Computed values

According to r²SCAN ΔSCF on r²SCAN+rVV10 geometries, a surface Cu atom (bonded to H and 7 Cu; level with the adsorbate-free surface's top heavy atom; one of 2 alike) beside the adsorbed product of the step N2H4 → NHNH2* + H* (N2H4 dissociates at a bond to H) on bare Cu(110) (coverage 0.93 per nm²) (remark: the product may have lower forms) has an E_B(Cu 2p3/2) (E_F = 0, calibrated to one experimental line) of 932.60 eV, a Cu 2p3/2 core-level shift with respect to the substrate line of -0.20 eV, an initial-state part of BE(Cu 2p3/2) − BE(substrate Cu 2p3/2) of -0.39 eV and a final-state contribution to the Cu 2p3/2 core-level shift relative to the substrate peak of 0.19 eV.